formula & symmetry & case & functional & remark & result \\
\hline
substrate-free 1L 2H-MoS2 with one F adatom & - & - & HSE06 & not checked against measurements & binding energy of the free neutral atom to the sheet (positive if bound) 1.03 eV \\
bare AlN(10-10) & - & Cl atom (bonded to Al of the surface) of reacted HCl (split into Cl (on Al) and H (on N)), coverage 1.08 per nm² & r²SCAN+rVV10 & other products may be lower & length of the Cl-Al bond to the substrate 2.14 Å; vertical distance above the highest heavy atom of the adsorbate-free surface 2.2 Å \\
amorphous Al2O3 with 7.2×10¹⁴ OH/cm² & - & reaction [C6H6N]* + AlMe2(OiPr) → Me* + [C6H6N]AlMe(OiPr) (AlMe2(OiPr) = isopropoxodimethylaluminium) at a full inhibitor layer of aniline (bound by aniline + OH* → C6H6N* + H2O; 4.5 per nm²), supercell area 1.11 nm², p_gas = 10 Pa & transition-state theory on ωB97M-V//r²SCAN+rVV10 & not checked against measurements; a higher saddle may lie on the way; an unconfirmed saddle; one patch of a glass that a learned potential made; the slab has a lower form; with estimated vibrations & log10 of the site-normalized net reaction rate in s⁻¹ at 150 °C, with competing channels neglected -29.8; log10 of the site-normalized net reaction rate in s⁻¹ at 250 °C, with competing channels neglected -25.1; log10 of the site-normalized net reaction rate in s⁻¹ at 350 °C, with competing channels neglected -21.9 \\
gas-phase reaction Ru2Cl4(CO)6 → 2 RuCl2(CO)3 & - & - & ωB97M-V//PBE0-D3(BJ) & not checked against measurements & ΔH_diss at 298 K 223.5 kJ mol⁻¹ \\
aqueous oxidation of the Si-Si bond of SiH2-SiH2 in the ring SiH2(SiH2)3 (a cluster model of amorphous silicon) by HO2⁻ & - & with 3 extra water molecules treated explicitly, 1 mol L⁻¹ etchant, oxidation via a multistep mechanism & ωB97M-V/C-PCM//B3LYP-D4 & this method missed its lab check & overall free-energy barrier ΔG‡ (25 °C, largest climb from the reactants or any earlier minimum, even an off-pathway one) 42.8 kJ mol⁻¹; decadic logarithm of the Eyring–Polanyi rate per bond in s⁻¹ at 25 °C with etchant at 1 mol dm⁻³ 5.3 \\
HfZrO4 & Pc & Si on Hf's site next to interstitial O, polar orthorhombic phase, Hf and Zr in alternate (001) planes, charge -2, on the O site with 2 Hf at 2.04 to 2.13 Å and 1 Zr at 2.17 Å and the O site with 2 Zr at 2.03 to 2.16 Å and 1 Hf at 2.13 Å, atom: Hf with 8 O at 2.05 to 2.34 Å, 2.2 Å from the defect & r2SCAN & - & ground-state Bader charge of Hf 2.65 e; Bader charge difference Δq of Hf (defective minus pristine crystal) -0.01 e \\
bare (110) face of tungsten & - & reaction HfCl4 → HfCl3* + Cl* at a full inhibitor layer of ethanethiol (bound by EtSH → C2H5S* + ½ H2; 6.1 per nm²), less one molecule per cell,, supercell area 1.48 nm², p_gas = 10 Pa & transition-state theory on rev-vdW-DF2//r²SCAN+rVV10 & not checked against measurements; from a constrained structure, not a true saddle; the product can fall back, so it assumes a further step that takes 1 s; the top may be a constrained point on the way into the layer; with estimated vibrations & log10 of the site-normalized net reaction rate in s⁻¹ at 150 °C, with competing channels neglected -1.5; log10 of the site-normalized net reaction rate in s⁻¹ at 250 °C, with competing channels neglected -3.2; log10 of the site-normalized net reaction rate in s⁻¹ at 350 °C, with competing channels neglected -4.9 \\
single Mo adatom on Co-substituted Ta(110) (Co in 1/4 of the top layer) & - & - & transition-state theory on PBEsol & not checked against measurements; the adatom is metastable, as it's lower once it enters or rearranges the surface; the added element's arrangement is assumed; the prefactor is assumed, and may be tenfold off & adatom-surface atom exchange rate per path at 25 °C 2e+09 s⁻¹; adatom-surface atom exchange rate per path at 100 °C 9.4e+09 s⁻¹; adatom-surface atom exchange rate per path at 250 °C 5.5e+10 s⁻¹; adatom-surface atom exchange rate per path at 400 °C 1.5e+11 s⁻¹ \\
gas-phase reaction AlH2(NMe2) → AlH + HNMe2 & - & - & r²SCAN-D4//PBE0-D3(BJ) & not checked against measurements & ΔH(298 K) of reaction 235.8 kJ mol⁻¹ \\
the gas-phase dissociation MoF(OH) → Mo(OH) + F & - & - & PBE0-D3(BJ)//ωB97X-D3(BJ) & not checked against measurements & bond cleavage energy at 0 K 5.27 eV \\
hexagonal Ni3Sn & - & structure optimized with r2SCAN & r²SCAN with spin–orbit coupling & - & Fermi velocity averaged over the Fermi surface 4.17 ×10⁵ m/s \\
exit-channel complex of the gas-phase Ni(CH2CHCH2)2 + SiH2Cl2 → Ni(CH2CHCH2)Cl + SiH2ClCH2CHCH2 ligand exchange & - & spin multiplicity 1 & ωB97X-D3(BJ) & - & length of the Ni–C bond that is cleaved in the reaction 2.11 Å; bond order (Mayer) of the Ni–C bond broken on going from reactants to products 0.91; length of the Si–Cl bond that is cleaved in the reaction 3.06 Å; bond order (Mayer) of the Si–Cl bond broken on going from reactants to products 0.12; r(Ni–Cl) for the bond made in the reaction 2.19 Å; Mayer bond order of the Ni–Cl bond formed in the reaction 0.76 \\
zinc-blende SiGe & F-43m & Ga on Si's site next to a vacancy of Si, an ordered alloy, net spin 0 μB at charge -1 and 1 μB at charge -2 & r2SCAN & the same atoms are lower as another defect; the spin is unsure; the pair isn't bound at some charges & mass-weighted atomic displacement between the relaxed -1 and -2 charge states 1.76 amu^½ Å; largest atomic displacement between the -1 and -2 charge states 0.09 Å \\
(Sc, Ta)-codoped t-Hf0.5Zr0.5O2 (P42/nmc) with dopants on 12.5% and 12.5% of cation sites, respectively & - & unstressed, disorder represented by a single Hf12Zr12Sc4Ta4O64 quasirandom cell & HSE06 on r²SCAN+rVV10 geometries & not checked against measurements & HOMO energy relative to the polar Pca2_1 phase, anion-aligned -0.17 eV; CBO with respect to the polar Pca21 phase, aligned at the anions 0.17 eV \\
elementary step Mo(NH)F6* → Mo(HF)NF5* on β-Mo2N(001) with Mo/N termination & - & - & RPBE//rev-vdW-DF2 & a reactant or product has no intact minimum; further bonds break past the saddle & activation barrier relative to the adsorbed reactant 0.81 eV \\
Σ27 (115)[1-10] symmetric tilt grain boundary in rock-salt HfN & - & - & PBEsol + Landauer transport & the same calculation in r2SCAN missed its lab check on pure metals' clean boundaries & specific resistance 2.12 fΩ m²; average electron reflection coefficient 70.0 %; Landauer–Büttiker conductance per unit area 0.3309 ×10¹⁵ S/m² \\